First-principles data

compound, space group, system, theory, result
RuMn4Ta, F-43m, "(111) biaxial strain, ε = -1%", HISS, "density of states within about 0.2 eV of the Fermi level 0.456 states/eV per atom; energy relative to the unstrained cell 4.015 meV/atom; mean in-plane stress, positive in tension -5.439 GPa"
SnZrTiHf, P4mm, -, DFT (LDA), density of states within about 0.2 eV of the Fermi level 1.392 states/eV per atom; mean Fermi velocity 2.245 10⁵ m/s
CuTa, P4/mmm, -, OFR2, density of states within about 0.2 eV of the Fermi level 0.846 states/eV per atom; mean Fermi velocity 5.108 10⁵ m/s
CuCrTe4, P2/m, -, DFT (r2SCAN), density of states within about 0.2 eV of the Fermi level 0.286 states/eV per atom; spin polarisation near the Fermi level -23.27 %; largest spin moment on one atom 3.173 μB